r²SCAN run on Cu2O (dicopper oxide) in Pn-3m, Cr_i center finished: nearest-neighbour Cr–O distance, charge state 0 = 1.96 Å
RPBE on r2SCAN geometries run on Cu3Pt in Pm-3m, 1/6[11-2](111) slip, interplanar spacing 2.13 Å at the slip plane (remark: not checked against measurements) finished: unstable SFE with out-of-plane relaxation only = 165 mJ/m², generalised stacking fault energy at complete slip, with relaxation restricted to the normal direction = 109 mJ/m²
r²SCAN run on amorphous In-Ga-Zn oxide (In:Ga:Zn = 10:1:1), O atom (neighbours Zn at 2.00 Å (which has 4 O), Zn at 2.08 Å (5 O), In at 2.11 Å (4 O), In at 2.15 Å (4 O); 2.41 Å from the defect) at an O vacancy holding one H (charge +1; as H on metal; the missing O was bonded to 4 In; nearest metals In at 2.2 Å, In at 2.2 Å, In at 2.5 Å, In at 3.1 Å and Zn at 3.4 Å) (remark: such values missed their lab check; a learned potential made the glass) finished: ¹⁷O quadrupole coupling constant (C_Q) = 2.12 MHz, electric-field-gradient (EFG) asymmetry η = 0.49
r²SCAN run on AlN (aluminium nitride) in P6_3mc, ordered alloy with Y substituting for 1 of 4 Al atoms, WZ structure, P3m1 Al3YN4 cell, charge state q = 0, Y substituted on whole (0001) planes, tension ∥ [0001], other σij = 0 finished: Y-N bond length (most elongated bond of this type) under a tensile strain of 12.5% = 2.696 Å, Y-N bond length (most elongated bond of this type) under a tensile strain of 15% = 2.890 Å, Y-N bond length (most elongated bond of this type) under a tensile strain of 16.2% = 3.024 Å, Y-N bond length (most elongated bond of this type) under a tensile strain of 17.5% = 3.352 Å
PBEsol + SOC + Boltzmann transport run on fcc Ir(111) under a graphene monolayer, slab supercell with a 102 Å² surface area per side (remark: the same calculation in r2SCAN missed its lab check) finished: diffusivity of surface scattering, 1 - p (0 if perfectly specular) = 0.500, slope of film resistivity versus inverse thickness per surface, thick-film limit = 3.12 μΩ cm nm
rev-vdW-DF2 run on pristine (001) facet of monoclinic-phase WO3, ordered monolayer of the carboxylic acid C5H10O2 (R-COOH → RCOO* + H*, R = butyl, H* on a surface anion), grafting density 3.69 molecules/nm², 2 per simulation cell (remark: this kind of calculation missed its lab check; such changes were mostly too negative; protons moved, so the layer isn't quite the equation's product) finished: WF shift vs. uncoated substrate (flat-band vacuum-level step) = -1.90 eV
r2SCAN on r2SCAN+rVV10 geometries run on amorphous HfO2 with 6.7 OH per nm², surface O atom (bonded to Hf, and to Ti of the adsorbate; 0.2 Å above the adsorbate-free surface's top heavy atom) beside intact adsorbed TiCl4, coverage 0.84 per nm² (remark: one small patch, and a learned potential made the glass; a bond of the surface opens) finished: O Bader charge (ground state) = -1.05 e, Q_Bader of O (final state, incl. core-hole charge) = -0.68 e
binary-encounter-Bethe (BEB) theory on Hartree-Fock orbitals with an ωB97M-V threshold run on gaseous BMe2(OH2), name: aquadimethylboron (remark: not checked against measurements) finished: peak value of the total electron ionisation cross-section Q_ion = 11.1 Å², electron energy at the peak of the ionisation cross section = 71 eV
PBE0-D3(BJ) run on the gas-phase reaction Al(nPr)3 → AlH(nPr)2 + propene finished: absolute wavenumber of the transition state's imaginary normal mode = 615 cm⁻¹, C···H separation in the TS structure for the bond undergoing scission = 1.757 Å, Al···C separation in the TS structure for the bond undergoing scission = 2.132 Å, forming Al-H bond length in the transition state = 1.670 Å
r2SCAN ΔSCF on r2SCAN+rVV10 geometries run on adsorbate-free β-Si3N4(0001), C atom (bonded to 2 O and C, and to N of the surface) of intact adsorbed acetic acid, surface coverage 0.67 nm⁻² (remark: its lab check passed, but had no case like this; the surface is metastable, as it has a lower form; at best metastable, as a reacted form is lower) finished: binding energy Eb of the carbon 1s level with respect to the vacuum level of the surface without adsorbates (calibrated to one measured line) = 294.60 eV
GGA-PBEsol run on (110)-oriented TiO2/GeO2 superlattice in the rutile structure, 3 and 1 cation planes in turn, stress-free, space group Pmmm, the ideal rutile cell's axes a ≤ b (remark: not checked against measurements) finished: lattice parameter a = 4.560 Å, unit-cell dimension b = 4.560 Å, cell parameter along the c axis = 2.921 Å, volume per f.u. = 30.37 Å3
r²SCAN run on Ir in Fm-3m, Co migration by the vacancy mechanism, on Ir's site, paired with a vacancy of Ir (remark: this method missed its lab check on differences between solutes) finished: Ea for diffusion, equilibrium cv = 4.05 eV, extrinsic diffusion activation energy (fixed vacancy concentration) = 2.39 eV
optB88-vdW//rev-vdW-DF2 run on SiH3N(CH3)2 adspecies on the Si termination of CoSi2(111) (remark: the same calculation in rev-vdW-DF2 missed its lab check) finished: E_ads (negative if bound) = -1.03 eV, formation energy (gas-phase reference states: CH4, NH3, SiH4, H2) = 0.54 eV
PBE0-D3(BJ)/SMD//B3LYP-D4 with 12 explicit outer waters run on the aqueous equilibrium [VO(O2)2(H2O)]⁻ ⇌ [VO(O2)2(OH)]²⁻ + H⁺, ligand, in any protonation state: peroxide (remark: the same calculation in ωB97M-V/SMD missed its lab check; the method's mean absolute error on like measurements is 2.2 log units) finished: pK_a at 25 °C = 8.4
r2SCAN+rVV10 run on adatom of Se on the Se face on free-standing monolayer WSSe (Janus 2H) (remark: not checked against measurements) finished: neutral defect formation energy relative to bulk Se = 1.46 eV
harmonic transition-state theory on r2SCAN+rVV10//rev-vdW-DF2 run on decomposition of adsorbed CH2CCCHCHCHCC to adsorbed CH2CCCHCHCH and adsorbed C2 on Al/Ir-terminated IrAl(110) (remark: the same calculation in rev-vdW-DF2 missed its lab check on barriers) finished: base-10 logarithm of the forward reaction rate constant in s⁻¹ at 200 °C = 0.4, base-10 logarithm of the forward reaction rate constant in s⁻¹ at 300 °C = 2.5, base-10 logarithm of the forward reaction rate constant in s⁻¹ at 400 °C = 4.1, log10 of the backward rate constant in site⁻¹ s⁻¹ at 300 °C and unit coverages = 2.9